{"compound": "orthorhombic MnPd2Cu5", "space_group": "Pbam, No. 55", "method": "DFT-r2SCAN", "density [g/cm³]": 9.50, "formation energy with respect to competing phases [meV atom⁻¹]": 21, "cohesive energy [eV atom⁻¹]": 4.03, "N(EF) [per eV per atom]": 0.26}